Simulation summary

Crystal	Space group	System	Method	Remark	Result
Be	P63/mmc	[10-10] tensile deformation with full transverse and shear relaxation	RPBE	-	true stress σ at a tensile strain of 15% 27.8 GPa; true stress σ at a tensile strain of 17.5% 28.7 GPa; true stress σ at a tensile strain of 20% 28.8 GPa; true stress σ at a tensile strain of 22.5% 28.6 GPa; true stress σ at a tensile strain of 25% 27.9 GPa
BAs	F-43m	[221] tensile deformation with full transverse and shear relaxation	RPBE	-	true stress σ at a tensile strain of 15% 25.6 GPa; true stress σ at a tensile strain of 17.5% 24.8 GPa
Pt	Fm-3m	[100] tensile deformation with full transverse and shear relaxation	r2SCAN	a lower, probably false magnetic state was set aside; sensitive to the electronic smearing; past the first instability in r2SCAN	true stress σ at a tensile strain of 37.5% 28.0 GPa; true stress σ at a tensile strain of 40% 27.6 GPa
Ti2AlC	P63/mmc	MAX-phase structure under uniaxial tensile stress along [0001], lateral and shear stresses relaxed to zero	r2SCAN	-	true stress σ at a tensile strain of 1% 2.69 GPa; true stress σ at a tensile strain of 2.5% 6.53 GPa; true stress σ at a tensile strain of 5% 12.3 GPa; true stress σ at a tensile strain of 7.5% 17.0 GPa; true stress σ at a tensile strain of 10% 20.7 GPa; true stress σ at a tensile strain of 12.5% 23.5 GPa
ZrN	Fm-3m	under uniaxial strain perpendicular to (110), in-plane lattice parameters fixed	RPBE	-	true stress σ at a tensile strain of 1.2% 4.80 GPa; true stress σ at a tensile strain of 3% 11.3 GPa; true stress σ at a tensile strain of 6% 20.5 GPa; true stress σ at a tensile strain of 9% 27.7 GPa; true stress σ at a tensile strain of 12% 33.3 GPa; true stress σ at a tensile strain of 15% 37.3 GPa
Ru	P63/mmc	ordered Ca-for-Ru substitution (1 per 16 Ru sites), electrically neutral P-6m2 cell of Ru15Ca, tensile test along [0001], fully relaxed apart from the imposed strain	RPBE	-	true stress σ at a tensile strain of 1% 3.68 GPa; true stress σ at a tensile strain of 2.5% 8.67 GPa; true stress σ at a tensile strain of 5% 15.4 GPa; true stress σ at a tensile strain of 7.5% 20.2 GPa; true stress σ at a tensile strain of 10% 23.0 GPa; true stress σ at a tensile strain of 12.5% 24.6 GPa
RhAl	Pm-3m	[111] tensile deformation with full transverse and shear relaxation	PBEsol	-	true stress σ at a tensile strain of 1% 2.89 GPa; true stress σ at a tensile strain of 2.5% 6.68 GPa; true stress σ at a tensile strain of 5% 11.6 GPa; true stress σ at a tensile strain of 7.5% 15.3 GPa; true stress σ at a tensile strain of 10% 18.1 GPa; true stress σ at a tensile strain of 12.5% 20.0 GPa
PtAl2	Fm-3m	fluorite-type structure, in uniaxial strain normal to (111), lateral lattice held	PBEsol	-	true stress σ at a tensile strain of 18% 21.3 GPa; true stress σ at a tensile strain of 21% 21.6 GPa; true stress σ at a tensile strain of 22.5% 21.2 GPa; true stress σ at a tensile strain of 24% 20.7 GPa
Mo2C	Pbcn	ζ-Fe2N-type structure (a < c < b), uniaxial tension along [010], other stresses relaxed	RPBE	past the first instability in r2SCAN	true stress σ at a tensile strain of 27.5% 31.8 GPa
ScN	Fm-3m	[111] tensile deformation with full transverse and shear relaxation	r2SCAN	past the first instability in r2SCAN	true stress σ at a tensile strain of 25% 81.6 GPa; true stress σ at a tensile strain of 27.5% 85.4 GPa; true stress σ at a tensile strain of 30% 88.4 GPa; true stress σ at a tensile strain of 32.5% 90.7 GPa; true stress σ at a tensile strain of 35% 91.5 GPa; true stress σ at a tensile strain of 37.5% 92.7 GPa
NiAl	Pm-3m	[221] tensile deformation with full transverse and shear relaxation	r2SCAN	-	true stress σ at a tensile strain of 1% 2.61 GPa; true stress σ at a tensile strain of 2.5% 6.33 GPa; true stress σ at a tensile strain of 5% 11.7 GPa; true stress σ at a tensile strain of 7.5% 16.2 GPa
Cu	Fm-3m	ordered Ir-for-Cu substitution (1 per 16 Cu sites), neutral Im-3m Cu15Ir cell, [110] uniaxial tensile loading, all other stresses relaxed to zero	r2SCAN	-	true stress σ at a tensile strain of 1% 1.50 GPa; true stress σ at a tensile strain of 2.5% 3.34 GPa; true stress σ at a tensile strain of 5% 5.15 GPa; true stress σ at a tensile strain of 6.2% 5.60 GPa; true stress σ at a tensile strain of 7.5% 5.70 GPa; true stress σ at a tensile strain of 8.1% 5.61 GPa
CoAl	Pm-3m	[111] tensile test under a steady hydrostatic tensile preload of 2 GPa, otherwise free to deform, stress and strain zeroed after preloading	PBEsol	-	true stress σ at a tensile strain of 30% 27.7 GPa
NbN	Fm-3m	stretched along [111] with all other stress components relaxed to a constant 8 GPa hydrostatic pressure, stress and strain in excess of their hydrostatic values	PBEsol	in r2SCAN the structure is unstable, or nearly so, even before it's strained	true stress σ at a tensile strain of 42.5% 105.6 GPa; true stress σ at a tensile strain of 45% 108.6 GPa; true stress σ at a tensile strain of 47.5% 110.6 GPa; true stress σ at a tensile strain of 50% 111.8 GPa; true stress σ at a tensile strain of 52.5% 112.3 GPa; true stress σ at a tensile strain of 55% 112.0 GPa
FeAl	Pm-3m	in tension along [111], other stresses relaxed	r2SCAN	a lower, probably false magnetic state was set aside; run without spin, though a magnetic state lies lower at the highest stress; past the first instability in r2SCAN	true stress σ at a tensile strain of 17.5% 30.4 GPa; true stress σ at a tensile strain of 20% 30.8 GPa; true stress σ at a tensile strain of 22.5% 31.3 GPa; true stress σ at a tensile strain of 25% 31.6 GPa; true stress σ at a tensile strain of 27.5% 31.6 GPa; true stress σ at a tensile strain of 30% 31.4 GPa
ZrSi2	Cmcm	C49 phase (c < a < b setting), uniaxial tension along [100], lateral stresses relaxed	RPBE	-	true stress σ at a tensile strain of 1% 1.77 GPa; true stress σ at a tensile strain of 2.5% 4.29 GPa; true stress σ at a tensile strain of 5% 8.23 GPa; true stress σ at a tensile strain of 7.5% 11.7 GPa